LDA gives the (11-20) surface of ZnAlAsS in R3m (9.8 Å film) (remark: doubtful: it includes the strain energy of another functional's geometry) a surface energy γ of 0.71 J m-2.
HSE06 predicts that the (010) face of orthorhombic ordered PbSe0.6Te0.4 in Immm (12.5-Å-thick slab) has a surface energy γ of 0.11 J m-2.
r²SCAN gives the (110) face of cubic IrRhZnAl in F-43m (4.2-Å-thick slab) a surface energy γ of 2.26 J m-2.
r²SCAN predicts that the (100) face of tetragonal Pt2ZnGa2 in P4/mbm (3.5-Å-thick slab) has a surface energy γ of 1.47 J m-2.
r²SCAN+D3(BJ)-ATM+SOC predicts that the (010) face of orthorhombic ZrPd2Si2 in Cmc21 (5.6-Å-thick slab) (remark: doubtful: it includes the strain energy of another functional's geometry) has a surface energy γ of 2.14 J m-2.
SevenNet-0 (machine-learned potential) gives the (100) face of tetragonal La2Sc2BiSb in I4mm (4.5-Å-thick slab) a surface energy γ of 0.71 J m-2.
HSE06 gives the (101) face of tetragonal Ca3Y in P4/nmm (11.1-Å-thick slab) (remark: doubtful: it includes the strain energy of another functional's geometry) a surface energy γ of 0.61 J m-2.
LDA gives the (101) face of tetragonal La4YGa5 in P4/mmm (14.4-Å-thick slab) (remark: doubtful: it includes the strain energy of another functional's geometry) a surface energy γ of 1.30 J m-2.